First-principles data

reaction Nb(N(CH3)2)5* + H* → Nb(N(CH3)2)4* + HN(CH3)2* on Si-terminated NbSi2(10-12) | optB88-vdW//rev-vdW-DF2 (remark: this method puts whole depositions too far uphill) | reaction energy at infinite separation of the adsorbed species: -1.61 eV
gas-phase dissociative ionization e⁻ + BMe(OH) → BMe + OH⁺ + 2 e⁻ | B2GP-PLYP-D3(BJ)//ωB97X-D3(BJ) (remark: not checked against measurements) | 0 K thermochemical threshold energy: 18.17 eV
diamond cubic elemental silicon, C(i)–Ge(Si) pair, charge -1, Cs symmetry, local vibrational mode: the 2nd highest of 2 | r2SCAN | harmonic wavenumber: 866 cm^-1 | vibrational wavenumber in the harmonic approximation using a cell with 64 sites and a single k point: 857 cm^-1 | harmonic vibrational wavenumber after ¹²C → ¹³C isotopic substitution of the defect's C: 841 cm^-1 | ω_harm (²⁸Si → ³⁰Si at one Si 1.76 Å from defect C): 860 cm^-1
Sn adatom on free-standing graphene with a F-passivated six-atom pore (one ring missing), one F on each of the 6 rim atoms | HSE06+rVV10 on r2SCAN+rVV10 geometries (remark: the same calculation in r2SCAN+rVV10 missed its lab check; a lower state that displaces an atom of the sheet isn't counted) | E_b at the lowest-energy site, relative to the free atom (positive = bound): 0.46 eV | energy at the most stable site relative to an adatom on the pristine sheet: 0.00 eV
OH-terminated amorphous SiO2 (4.1 OH nm⁻²), tricarbonyl(trimethylenemethane)ruthenium adsorbed on a full inhibitor layer of 1,2,4-triazole (bound by triazole + OH* → C2H2N3* + H2O; 3.4 per nm²), simulation cell cross-section 1.45 nm² | transition-state theory on HSE06-D3(BJ)//r2SCAN+rVV10 (remark: not checked against measurements; one patch of a glass that a learned potential made; the slab has a lower form; with estimated vibrations) | Arrhenius desorption activation energy of the intact molecule at 250 °C: 0.50 eV | common logarithm of k_des in s⁻¹ for the molecularly adsorbed species leaving intact at 150 °C: 11.6 | common logarithm of k_des in s⁻¹ for the molecularly adsorbed species leaving intact at 250 °C: 12.7
gaseous TiH3(SH)⁻, doublet, anion of: trihydrido(sulfanyl)titanium | ωB97X-D3(BJ) | ZPVE: 0.637 eV | harmonic frequency of the softest vibrational mode: 161 cm^-1 | highest harmonic frequency: 2708 cm^-1
Si-Si cleavage reaction between F⁻(aq) and the SiH(OH)2-SiH3 cluster model of silicon, associative pathway, 3 additional explicit waters, etchant concentration 1 mol/L | ωB97M-V/C-PCM//B3LYP-D4 (remark: this method missed its lab check) | Gibbs free energy of association of the separated reactants into the reactant complex at 25 °C: 9.2 kJ/mol | G_rel of the 1st TS (forming Si–F bond, 25 °C, zero at separated reactants): 31.3 kJ/mol | relative Gibbs energy of the intermediate adduct (25 °C, separated reactants taken as zero): 21.6 kJ/mol | free-energy change at 25 °C on going from the separated reactants to the second transition state (in which Si–Si breaks and H is transferred): 31.4 kJ/mol | ΔG of the product complex vs. separated reactants (25 °C): -94.3 kJ/mol
alpha-aluminium oxide (space group #167), H(i)–C(O) pair, charge 0, C1 symmetry, atom: the defect's C, with 1 H and 4 Al as neighbours | r2SCAN | on-site force constant along the stiffest axis (all other atoms fixed): 45.0 eV/Å² | second-largest eigenvalue of the single-atom Hessian (all other atoms frozen): 27.6 eV/Å² | minimum principal value of the onsite force-constant tensor Φ_ii (all other atoms clamped): 13.8 eV/Å²
OH-terminated amorphous Ta2O5 (4.7 OH nm⁻²), reaction [C6H6N]* + MoCl5 → Cl* + [C6H6N]MoCl4* at a full inhibitor layer of aniline (bound by aniline + OH* → C6H6N* + H2O; 3.9 per nm²), simulation cell cross-section 1.27 nm² | rev-vdW-DF2//r2SCAN+rVV10 (remark: not checked against measurements; in the adsorbed product the ligand only bridges to the surface; one patch of a glass that a learned potential made; the slab has a lower form) | ΔE_r for forming the adsorbed products from the non-interacting reactants: -0.21 eV
amorphous InGaZnO4 of low density (5.53 g/cm³), O atom (neighbours Zn at 1.98 Å (which has 4 O), In at 2.11 Å (6 O), In at 2.13 Å (6 O), Zn at 2.19 Å (5 O)), defect-free, quenched sample 1, 1 eV broadening, energy scale calibrated to ZnO's measured peak | r2SCAN with half a core hole (remark: such values missed their lab check; a learned potential made the glass) | X-ray absorption onset E_onset at the O K edge (0.25 Mb criterion): 531.39 eV | intensity-weighted mean energy of the O K-edge absorption (528–548 eV): 538.62 eV | X-ray absorption peak energy E_p (O K edge, 1st of 3 peaks): 533.3 eV | O K-edge photoabsorption peak location (no. 2 of 3): 534.8 eV | energy of the 3rd of 3 peaks in the O K-edge XAS spectrum: 538.1 eV
AlCNb2 MAX phase, DFT-r2SCAN optimised crystal structure | HSE06 | a-axis ρ₀λ figure of merit in the constant-mean-free-path approximation: 9.96 ×10⁻¹⁶ Ω m² | ρ₀λ product along c (constant mean free path approximation): 42.9 ×10⁻¹⁶ Ω m² | ratio λ/⟨σ⟩ of mean free path to direction-averaged conductivity (constant λ): 13.4 ×10⁻¹⁶ Ω m²
perovskite CaTiO3 with 1 Ca substituting for Ti and 1 O vacancy per 8 formula units, 0 K clamped monodomain response, lowest-energy atomic arrangement found, zero-stress geometry in P1, axes a_pc ≤ b_pc ≤ c_pc | LDA (remark: the same calculation in r2SCAN+rVV10 missed its lab check; the cell is polar, so this may be a frozen ferroelectric's response; r2SCAN+rVV10 overestimates undoped CaTiO3's permittivity) | mean static relative permittivity: 68.2 | static ε_r (E ∥ a): 47.0 | total (electronic + ionic) dielectric constant along b: 93.2 | static relative permittivity along the c axis: 64.2